HSE run on sapphire (aluminium oxide), C replacing Al adjacent to a missing Al atom (remark: C_Al–v_Al(-5) may not be converged) finished: metastable (6−/5−) CTL above the VBM = 7.16 eV, metastable (6−/5−) CTL below the CBM = 0.94 eV
r²SCAN run on monoclinic hafnium dioxide (P2_1/c), In replacing Hf adjacent to a Cu interstitial (remark: the host may rearrange around In_Hf–Cu_i(-2)) finished: metastable (2−/−) CTL above the VBM = 3.90 eV